Calculated properties

Task: estimate the DFT-r2SCAN result for Bi at the Σ9 (221)[1-10] symmetric tilt grain boundary in bcc Mo (substituting for Mo 1.1 Å from the boundary plane, one solute atom per 0.89 nm²) (remark: this method missed its lab check).
Answer: solute binding energy relative to a substitutional site in bulk Mo, negative if bound -1.08 eV